Calculated properties

At the HSE06 level, a Si atom (bonded to 2 O at 1.64 to 1.92 Å and 2 Si at 2.35 to 2.38 Å; 4.1 Å from the defect's centre; 0.9 Å into the Si from the interface) at a Si vacancy (charge 0; 0.6 Å into the Si from the interface) in a stack of model 3 of the SiO2/Si(001) interface (remark: one small model of the interface; includes a wider rearrangement of the stack; atoms move off their sites) shows an IAO-derived net atomic charge q(Si) in the ground state of 0.89 e.

According to HSE06, a Si atom (bonded to 3 O at 1.63 to 1.64 Å and 1 N at 1.75 Å; 2.5 Å into the amorphous SiO2 from the interface at the Si face (0001) of 4H-SiC) in a stack of nitrogen-containing SiO2 on the ±(0001) surfaces of 4H-SiC (remark: one small model of the interface) has an IAO-derived net atomic charge q(Si) in the ground state of 1.72 e.